| Compound | System | Method | Remark | Result |
|---|---|---|---|---|
| H2O adsorbed on Ru(0001) precovered with 1.3 cod per nm² | 1.59 nm² cell, cod: 1,5-cyclooctadiene | RPBE//rev-vdW-DF2 | the same calculation in rev-vdW-DF2 missed its lab check on clean surfaces | adsorption energy (negative if bound) -0.07 eV |
| (10-10) face of AlN with all outermost Al singly NH2-terminated and all outermost N singly H-terminated | reaction N-H* + N-Al(NH2)2* → (N)2Al(NH2)* + NH3 (condensation; following N-H* + AlMe3 → N-AlMe2* + CH4 and then N-AlMe2* + NH3 → N-AlMe(NH2)* + CH4 and then N-AlMe(NH2)* + NH3 → N-Al(NH2)2* + CH4; the grafted Al is bonded to one N and one NH2 of the surface), 0.93 nm² surface cell | r2SCAN+rVV10 | - | H-N distance at the transition state (a bond that the reaction forms) 1.29 Å; Al-N distance at the transition state (a bond that the reaction forms) 1.85 Å; N-H distance at the transition state (a bond that the reaction breaks) 1.36 Å; Al-N distance at the transition state (a bond that the reaction breaks) 3.53 Å; lower bound on the transition state's imaginary frequency 1107 cm-1 |